Calculated properties

fluorinated α-Al2O3(0001) with 15.3×10¹⁴ F/cm², reaction Al(NMe2)2* + F* → Al vacancy + AlF(NMe2)2(g) at a top Al atom (originally bonded to 3 O and 3 F), 1.37 nm² slab cell | r2SCAN+rVV10 (remark: not checked against measurements; a state may be metastable) | desorption energy of the etching product: 2.17 eV
slab model of the antipolar orthorhombic Pbca ZrO2 (100) surface (free-standing, 6 cation layers), orientation given for a 10.1 × 5.3 × 5.1 Å bulk cell, each surface carrying 2 adsorbed NH3 per 27 Å² | HSE06 on r2SCAN+rVV10 geometries (remark: not checked against measurements; sensitive to the arrangement of H; the k-mesh can miss a band edge) | E_vac − E_CBM(bulk) averaged over both faces: -0.15 eV
N2H4 on H-terminated Si0.5Ge0.5(100)-(2×1), with one H per dimer atom, associative (non-dissociative) adsorption at 0.82 nm⁻² | r2SCAN+rVV10 (remark: not checked against measurements; one random arrangement of the alloy) | E_ads (negative for stable adsorption): -0.34 eV
beta-Si3N4, Bi-on-Si substitution, net spin moment: 0 μB for charge +1, 1 μB for charge 0 | r2SCAN + one-dimensional multiphonon theory with HSE06 coupling (remark: one charge is never the lowest (negative U); such values missed their lab check badly, and real capture can be far faster) | hole-capture cross section of the 0 charge state at room temperature, direct multiphonon process: 2e-17 cm²
ZrO2:(Ta,N) in the polar Pca2₁ phase, 6.25% cation-site Ta and 3.12% anion-site N, stress-free, Zr30Ta2O62N2 SQS supercell, one configuration | r2SCAN+rVV10 | average Bader charge of Ta: 2.95 e | average Bader charge of Zr: 2.68 e | average Bader charge of O: -1.34 e | average Bader charge of N: -1.63 e
clean C54-TiSi2(001), reaction Ru(chd)(CO)3 → C9H7O3Ru* + H* (by C-H scission; Ru(chd)(CO)3 = tricarbonyl(1,3-cyclohexadiene)ruthenium), A = 1.57 nm², P = 10 Pa | transition-state theory on r2SCAN+rVV10 (remark: this method missed its lab check on sticking probabilities; assumes that the H is carried off; includes a rearrangement of the surface; the adsorbed molecule has a nearly broken bond; the product is barely a minimum; the slab has a lower form; with estimated vibrations) | common logarithm of the net per-site reaction rate in s⁻¹ at 150 °C, competition from other reactions ignored: 3.3 | common logarithm of the net per-site reaction rate in s⁻¹ at 250 °C, competition from other reactions ignored: 4.1 | common logarithm of the net per-site reaction rate in s⁻¹ at 350 °C, competition from other reactions ignored: 4.1 | common logarithm of the net per-site reaction rate in s⁻¹ at 450 °C, competition from other reactions ignored: 4.1
gaseous Bi(vinyl)3, name: trivinylbismuth | ωB97M-V//ωB97X-D3(BJ) (remark: the ion is at best metastable) | Bi 6p character of the excess-electron orbital in the relaxed anion: 46 % | C 2p character of the excess-electron orbital in the relaxed anion: 36 % | C 2s character of the excess-electron orbital in the relaxed anion: 9 % | excess-electron orbital weight outside the occupied free-atom shells (relaxed anion): 4 % | r_rms of the extra electron's orbital in the relaxed anion: 2.5 angstrom
InGaZnO4 in a low-density amorphous state at 4.75 g/cm³, metal atom (of those within 4 Å) whose 1s level changes most at interstitial H (charge +1) | HSE06 ΔSCF on r2SCAN geometries (remark: not checked against measurements; a learned potential made the glass; without the cell's charged background, about 0.2 eV higher per unit of positive charge; some sites include a lasting rearrangement of the glass) | average Ga 2p binding energy shift for 10 sites occupied by Ga, with respect to the Ga average in the defect-free film: 0.30 eV | ΔE_B(Ga 2p) relative to the Ga average in the defect-free film (minimum of 10 Ga sites): -0.30 eV | ΔBE(Ga 2p) relative to the Ga mean in the defect-free film (max of 10 Ga sites): 1.01 eV | average In 3d binding energy shift for 11 sites occupied by In, with respect to the In average in the defect-free film: 0.37 eV | ΔE_B(In 3d) relative to the In average in the defect-free film (minimum of 11 In sites): 0.03 eV | ΔBE(In 3d) relative to the In mean in the defect-free film (max of 11 In sites): 0.76 eV
substitutional Cl at the O site in an amorphous HfO2 stack between W(110) electrodes with 6.2 extra O/nm², 1.6 Å from the terminating plane of the electrode at interface 1, local bonding 1 Hf + 2 W, density per area 8.8×10¹³ cm⁻² | LAK (remark: one site in one model; includes a wider rearrangement of the stack; only its sign was checked against measurements) | ΔΦ_e, positive for increasing effective work function: -0.12 eV
amorphous multicomponent oxide with In, Ga and Zn cations in a mole ratio of 4:2:3, Zn atom (bonded to 5 O; to 4 O without the defect; 3.79 Å from the defect) at an O vacancy holding one H (charge -1; as H on metal; the missing O was bonded to 1 In, 1 Ga and 1 Zn; nearest metals Zn at 1.8 Å, In at 1.8 Å, In at 2.8 Å, In at 2.9 Å and Ga at 3.1 Å) | HSE06 on r2SCAN geometries (remark: such values missed their lab check; a learned potential made the glass; metals trap two of the electrons, and in HSE06 such forms are almost never as stable as charge +1) | ⁶⁷Zn quadrupolar coupling constant C_Q: 13.9 MHz
the gas-phase ion-pair formation e⁻ + SbHBr2 → SbHBr⁺ + Br⁻ + e⁻ | PBE0-D3(BJ)//ωB97X-D3(BJ) (remark: not checked against measurements) | minimum energy thermochemically required for the reaction at 0 K: 7.85 eV
wurtzite Zn0.67Mg0.33O with gallium substituted on 12.5% of cation sites and a compensating cation-vacancy concentration of 6.25% of cation sites, stress-free, Zn23Mg16Ga6O48 SQS supercell, one configuration | r2SCAN (remark: not checked against measurements) | c-axis longitudinal acoustic velocity with piezoelectric stiffening: 6.20 km s⁻¹
wurtzite Al0.75Sc0.25N with Ga on 25% of the cation sites, stress-free, one quasi-random Al24Sc12Ga12N48 cell, single domain | r2SCAN (remark: not checked against measurements) | piezoelectric tensor element e33: 1.84 C/m² | piezoelectric tensor element e31: -0.62 C/m² | piezoelectric tensor element e15: -0.27 C/m² | e31,f: -1.48 C/m²
4H-SiC (P63mc), C on Si's site next to a vacancy of Si, 4H polytype, charge -3, spin 1/2, on the hexagonal site of Si and the quasi-cubic site of Si, about Cs symmetry, nucleus: C with 1 C at 1.67 Å and 3 Si at 1.92 to 1.94 Å, 2.6 Å from the atom with the most spin, mean of 2 alike | r2SCAN on HSE06 geometries (remark: in a test radical the isotropic part was over 25% off the all-electron value) | isotropic HFCC for ¹³C: 17.3 MHz | dipolar ¹³C hyperfine coupling constant T (A∥ = a_iso + 2T): 1.88 MHz
Cl/bcc-Mo(211) (4.1 atoms nm⁻², randomly deposited, then annealed), arithmetic mean, n = 2 samples, simulation cell 146 Å² in area | r2SCAN (remark: the samples are probably one ordered structure) | average Mo-Cl bonding distance, added atoms to substrate atoms: 2.46 angstrom
zinc-blende GaAs (F-43m), vacancy of As next to interstitial H, charge 0, atom: As with 4 Ga at 2.41 to 2.49 Å, 4.0 Å from the defect | HSE06 ΔSCF on r2SCAN geometries (remark: such values missed their lab check; one k-point can split like atoms by about 0.3 eV) | As 3d BE shift vs. pristine crystal: 0.20 eV